* α-Al₂O₃, complex formed by N at the O position and Y at the Al position, charge 0, spin 1/2, about C1 symmetry, nucleus: Al with 5 O at 1.83 to 1.99 Å and 1 N at 1.92 Å, 1.92 Å from the atom with the most spin: DD-PBE0 on HSE06 geometries (remark: the isotropic part lacks core polarization) a_iso(²⁷Al) -26.6 MHz, b(²⁷Al) = (A∥ − A_iso)/2 1.37 MHz
* hydroxylated m-HfO₂(-111) with terminal and bridging OH coverages of 2.3 and 2.3 nm⁻², C atom (in C6H14O2Ti; bonded to 3 H and C; 2.4 Å above the adsorbate-free surface's top heavy atom; one of 2 alike) of the adsorbed product of the step O-H* + O-Ti(OiPr)3* → (O)2Ti(OiPr)2* + iPrOH (earlier: Ti(OiPr)4 binds at O-H and loses OiPr as iPrOH), adsorbed at an areal density of 0.76/nm²: r2SCAN on r2SCAN+rVV10 geometries (remark: the product may have lower forms) atoms-in-molecules (AIM) charge on C in the ground state 0.04 e, Bader charge of C with the core hole (hole charge included) -1.10 e, change in adsorbate Bader electron population from the ground state to the core-hole state (overestimates electron transfer) 0.15, max–min spread in initial-state C 1s chemical shifts among like atoms 0.12 eV
* hydroxylated monoclinic ZrO2(-111), with 2.3 terminal OH, 2.3 bridging OH and 2.3 H2O per nm², Si atom (in SiH3; bonded to 3 H, and to O of the surface) of the adsorbed product of the step O-H* + SiH3(NiPr2) → O-SiH3* + HNiPr2, coverage 0.75 per nm²: r2SCAN ΔSCF on r2SCAN+rVV10 geometries (remark: not checked against measurements; the product may have lower forms) Si 2p3/2 binding energy shift relative to Si bonded to 3 H and N in gas-phase SiH₃(NiPr₂) -0.36 eV, silicon 2p3/2 initial-state core-level shift relative to Si bonded to 3 H and N in gaseous SiH₃(NiPr₂) 0.71 eV, ΔEFS for Si 2p3/2 relative to Si bonded to 3 H and N in gaseous SiH₃(NiPr₂) -1.07 eV
* TiN in Fm-3m, ordered W-for-Ti substitution (1 per 8 Ti sites), neutral Ti7WN8 cell of symmetry Fm-3m: r2SCAN lattice constant a_avg expressed for the parent unit cell 4.241 Å
* orthorhombic Ni₂Si in Pnma, Mg at the Ni position, most favorable crystallographically distinct site, rich conditions limited only by the pure elements or spontaneous vacancies, no other intermetallics or compounds included: r2SCAN (remark: not checked against measurements) dissolution energy of Mg from bulk Mg (Ni-rich) 1.21 eV, dissolution energy of Mg from bulk Mg (Si-rich) 0.42 eV
* amorphous In-Ga-Zn-O (In:Ga:Zn = 10:1:1), In atom (bonded to 6 O; 3.33 Å from the defect) at an O vacancy with one H 2.5 Å away (charge -1; as H on metal; the missing O was bonded to 3 In and 1 Ga; the metals nearest to the vacant site are Ga at 1.6 Å, In at 2.1 Å, In at 2.2 Å, In at 2.4 Å and In at 3.6 Å): HSE06 on r2SCAN geometries (remark: such values missed their lab check, which had only other elements; a learned potential made the glass; the structure isn't a minimum in HSE06; metals trap two of the electrons, and in HSE06 such forms are almost never as stable as charge +1) ¹¹⁵In quadrupole coupling C_Q (eQV_zz/h) -400 MHz
* adsorbate-free In₂O₃(111) in the bixbyite structure, surface In atom (bonded to 5 O, and to O of the adsorbate; 1.0 Å below the adsorbate-free surface's top heavy atom; one of 2 alike) beside intact adsorbed acetylacetone (enol), adsorbed at an areal density of 0.56/nm²: HSE06 ΔSCF on r2SCAN+rVV10 geometries (remark: its calibration, in a metal, may not carry over; at best metastable, as a reacted form is lower) In 3d5/2 BE (vs. E_vac of the adsorbate-free surface, one-point calibration to experiment) 449.47 eV
* solid Ni in Fm-3m, etch reaction Ni(s) + Hhfac(g) → Ni(hfac)(g) + 0.5 H2(g): r2SCAN+rVV10 ΔE_overall per atom removed 2.33 eV